At the transition-state theory on ωB97M-V//PBE0-D3(BJ) level, the gas-phase reaction Ta(NtBu)(NEtMe)3 + H2O → Ta(NtBu)(NEtMe)2(OH) + HNEtMe (remark: not checked against measurements; the reactants first form a complex; the barrier from the reactants' complex may be much higher) shows a log10(k_obs/s⁻¹) under pseudo-first-order conditions, 100 Pa co-reactant, 200 °C of 2.2, a log10(k_obs/s⁻¹) under pseudo-first-order conditions, 100 Pa co-reactant, 300 °C of 2.2 and a log10(k_obs/s⁻¹) under pseudo-first-order conditions, 100 Pa co-reactant, 400 °C of 2.1.

According to transition-state theory on ωB97M(2)//PBE0-D3(BJ), the gas-phase reaction PH2(tBu) + HF → PH(tBu)F + H2 (remark: not checked against measurements; the barrier from the reactants' complex may be much higher) has a log10(k_obs/s⁻¹) under pseudo-first-order conditions, 100 Pa co-reactant, 200 °C of -23.7, a log10(k_obs/s⁻¹) under pseudo-first-order conditions, 100 Pa co-reactant, 300 °C of -19.1 and a log10(k_obs/s⁻¹) under pseudo-first-order conditions, 100 Pa co-reactant, 400 °C of -15.8.